{"compound": "Cd4SeSPo2", "space_group": "I-4", "method": "r²SCAN-L", "energy of mixing ΔE_mix (reference states: Cd2SPo and Cd2SePo, both in space group I-42d) [meV per atom]": 0.489}